Computed values

Within DFT-PBEsol, Ba7ZrTa16O48 (space group P1) is found to have a modulus of rigidity (G) of 31 GPa and a Young's modulus of 82 GPa. Within DFT-r2SCAN, Ag2Ga (space group P-62m) is found to have a volume per atom of 17 Å³/atom. Within r²SCAN+rVV10, the (201) face of La₃PtSn (space group Pnma, no. 62) is found to have a work function φ of 3.0 eV. An interstitial Na atom (Naᵢ) in YSc₃O₆ (space group P2₁/m, no. 11) was studied in the study of a defect (r²SCAN, against HSE06's band edges), where its defect formation energy E_f (EF at midgap, most favorable chemical potentials) equals 0.66 eV and its interstitial formation energy at mid-gap (elemental reference) equals 0.66 eV. CeZnSbO (space group P4/nmm) was studied in r²SCAN+rVV10 (remark: the magnetic order is undecided), where its maximum magnetic moment on an individual atom equals 0.92 μB, its net magnetization equals 0.14 T, its magnitude of the spin polarisation of the Fermi-level density of states equals 83 % and its ferromagnetic stabilization energy relative to the lowest competing magnetic order equals 3 meV per magnetic atom. The (112) face of BaAl₄ (space group I4/mmm, no. 139) was studied in DFT-r2SCAN, where its work function φ equals 3.5 eV. MgAs2 (space group I4122) was studied in DFT-r2SCAN, where its ρ_calc equals 3.98 g/cm³, its formation energy ΔEcp relative to the most competing phases equals 46 meV per atom and its cohesive energy equals 2.91 eV atom⁻¹. Within DFT-r2SCAN, the (111̄) face of barium tellurate (space group P2₁/c, no. 14) is found to have a surface energy of 0.6 J/m^2. Within DFT-r2SCAN, the (112) face of Ti₂AuAl (space group I4/mmm, no. 139) is found to have a work function φ of 4.4 eV. D022-scandium trialuminide was studied in r²SCAN+rVV10, where its net spin moment equals 0.0 μ_B/atom. Within r²SCAN+rVV10, MgInF₅ (space group C2/c, no. 15) is found to have a modulus of rigidity (G) of 41 GPa and a Young's modulus of 108 GPa. calcium copper oxychloride (space group I4/mmm, no. 139) was studied in DFT-r2SCAN, where its modulus of rigidity (G) equals 37 GPa and its Young's modulus equals 91 GPa.